We ran r²SCAN+rVV10 on perovskite SrTiO₃ with 6 Sr replaced by Ca and 6 Ti by Hf in a supercell of 8 formula units (single quasi-random supercell, zero stress) (remark: not checked against measurements; the perovskite cell's tilts and polarity may come from its cation order) and found that its formation energy relative to 0.25 perovskite SrTiO₃ + 0.75 perovskite CaHfO₃ is 103.5 meV per formula unit.